{"compound": "Y2CuS", "space_group": "Cmcm", "method": "r²SCAN", "ρ_calc [g/cm^3]": 5.27, "ΔE vs. competing phases [meV per atom]": -13, "cohesive energy per atom [eV per atom]": 5.05, "electronic density of states at the Fermi level N(EF) [per eV per atom]": 0.50}
{"compound": "HfAg3", "space_group": "P4/nmm", "method": "r2SCAN, from the Fermi surface", "average plasma frequency ωp [eV]": 5.04}
{"compound": "ordered ZnGeAs0.5P1.5", "space_group": "C2", "system": "temperature: 300, grain: 50, mass of: Zn, mass: 24.3", "method": "Boltzmann equation in r2SCAN+rVV10, with Zn's mass set to 24.3", "share of κ_lat due to interband phonon tunnelling at 300 K (r2SCAN, Boltzmann equation, mass substitution on one element) [%]": 0.32, "Γ_4ph/Γ_total of heat-carrying phonons at 300 K (r2SCAN, BTE, mass of one element changed) [%]": 5.8, "κ-weighted median phonon MFP at 300 K with mass substitution on one element (Boltzmann transport, r2SCAN meta-GGA) [nm]": 305.3, "κph,a (300 K, r2SCAN BTE, modified mass for one atomic species) [W m-1 K-1]": 31.85, "r2SCAN lattice thermal conductivity κ_lat in the b direction at 300 K from the Boltzmann transport equation with one element's mass altered [W m-1 K-1]": 29.94, "lattice thermal conductivity along the c axis at 300 K (BTE, r2SCAN, one element's mass modified) [W m-1 K-1]": 32.43}
{"compound": "(10-14) Ba3ZnO4 surface", "space_group": "R-3c", "method": "r²SCAN", "surface energy [J/m²]": 0.7}
{"compound": "(20-25) ordered GeTe0.75Se0.25 surface", "space_group": "R3m", "method": "r²SCAN", "surface energy [J/m²]": 0.2}
{"compound": "Li2SnS3", "space_group": "C2/c", "method": "perturbation theory (r2SCAN)", "AMSET input high-frequency relative permittivity": 6.1}
{"compound": "CaPtAl6", "space_group": "P4/mmm", "method": "r²SCAN", "total magnetic moment per atom [μB per atom]": 0.0}
{"compound": "Sc3Se4", "space_group": "Cmmm", "method": "r²SCAN", "B0 [GPa]": 66}
{"compound": "BiIn2Te3", "space_group": "P-3m1", "method": "r2SCAN+rVV10", "formation energy [eV per atom]": -0.3}
{"compound": "Y2TiN3", "space_group": "I4/mmm", "method": "r²SCAN", "ρ_calc [g/cm^3]": 5.71, "ΔE vs. competing phases [meV per atom]": 186, "cohesive energy per atom [eV per atom]": 6.32, "electronic density of states at the Fermi level N(EF) [per eV per atom]": 0.26}
{"compound": "TiVPbC", "space_group": "P-3m1", "method": "linear response in PBEsol", "λ": 0.36}
{"compound": "stannite CuZn2GaSe4", "method": "HSE06", "electron complexity factor (HSE06)": 0.9, "smallest principal electron effective mass (HSE06) [m₀]": 0.13, "largest principal electron effective mass (HSE06) [m₀]": 0.14, "min[E_CB2(k) − E_CB1(k)] for k near the CBM (HSE06) [eV]": 1.36, "assured electron Fermi-surface complexity factor Nv*K* at the HSE06 level": 0.9, "assured m*_DOS,e (HSE06) [m₀]": 0.13}